| formula | space group | case | method | remark | highest phonon wavenumber at q = 0 (without LO–TO splitting) [cm-1] | experiment |
|---|---|---|---|---|---|---|
| yttrium niobate | P2/c, #13 | under uniaxial strain of +1.2% in the [100] direction | DFT-PBEsol | without LO-TO splitting | 788 | unstrained YNbO4 (M fergusonite (monoclinic), C2/c): highest zone-centre phonon 832 cm⁻¹ (Raman-active modes only, Raman spectroscopy) |
| BiSbAlS4Cl | Cm, #8 | - | rVV10 | without LO-TO splitting | 331 | - |